compound; system; functional; remark; (+/0) charge transition level below the CBM [eV]; (0/-) charge transition level below the CBM [eV]; (+/0) charge transition level above the VBM [eV]; (0/-) charge transition level above the VBM [eV]
N on O's site in amorphous InGaZnO4 of low density (4.75 g/cm³); at an O site originally bonded to Ga at 1.88 Å, Zn at 2.01 Å, In at 2.26 Å, In at 2.45 Å; HSE06; "a learned potential made the glass; not checked against measurements, and a related check on crystals missed; a single hole may be bound too weakly; one site in one model"; 0.42; 1.13; 2.15; 1.44